Ta2W2S3Se5 [Cm] by PET-MAD-S 1.6 (machine-learned potential) (remark: doubtful: it includes the strain energy of another functional's geometry) => enthalpy of formation -0.9 eV/atom
Hf6AlAs2 [P-62m] by DFT-PBEsol => enthalpy of formation -0.7 eV/atom
Hf<sub>2</sub>Ti<sub>2</sub>BiSb [I4mm] by SevenNet-0 (machine-learned potential) => enthalpy of formation -0.4 eV/atom
Sc<sub>2</sub>In<sub>2</sub>GaN<sub>5</sub> [C2/m] by PET-OMat-S+D3(BJ) (machine-learned potential) => enthalpy of formation -0.8 eV/atom
Ti<sub>2</sub>Ni [Fd-3m] by r2SCAN+rVV10 => enthalpy of formation -0.3 eV/atom; vs observed: formation enthalpy -80.8 kJ/mol (cubic, 298 K)
K2HOCl [P21/m] by WC (remark: doubtful: it includes the strain energy of another functional's geometry) => enthalpy of formation -1.7 eV/atom
HfTaAg [P4/nmm] by r2SCAN+D3(BJ) => enthalpy of formation 0.0 eV/atom
Sc<sub>6</sub>TeO<sub>12</sub> [R-3] by TM (remark: doubtful: it includes the strain energy of another functional's geometry) => enthalpy of formation -3.2 eV/atom
Sc<sub>2</sub>CrF<sub>8</sub> [C2/m] by r2SCAN+rVV10 => enthalpy of formation -3.8 eV/atom
KNaNb<sub>2</sub>S<sub>6</sub> [Cm] by DFT-PBEsol => enthalpy of formation -1.0 eV/atom
Cu<sub>15</sub>In<sub>4</sub> [P4/mmm] by DFT-r2SCAN => enthalpy of formation 0.1 eV/atom
AuSbTe [C2/c] by r2SCAN+rVV10+SOC (remark: doubtful: it includes the strain energy of another functional's geometry) => enthalpy of formation -0.1 eV/atom